Be8WGe7As16(103) surface (space group I-4) by r2SCAN → surface energy 0.9 J/m2